Simulation summary

Within r²SCAN+rVV10//rev-vdW-DF2, HCHO(ads) → CH$_{2}$(ads) + O(ads) on Ru(0001) with 1.3 nm⁻² of preadsorbed hexafluoroacetylacetonate (1.59 nm² cell, hfac: hexafluoroacetylacetonate) (remark: the same calculation in rev-vdW-DF2 missed its lab check on clean surfaces' barriers; any barrier to entering the layer is left out) is found to have an apparent activation energy relative to the gas-phase reactant of -0.74 eV.